Task: estimate the RPBE result for a single Mn adatom at a B step (with a triangular microfacet) of Os(0001) (remark: the same calculation in r2SCAN+rVV10 missed its lab check on barriers).
Answer: terrace hopping barrier, upper terrace 0.208 eV, step-edge diffusion barrier (hopping along the step's foot) 0.291 eV, step-descent barrier by hopping, from the upper step edge 0.488 eV and Ehrlich-Schwoebel (ES) barrier, hopping mechanism, as descent saddle minus terrace saddle 0.368 eV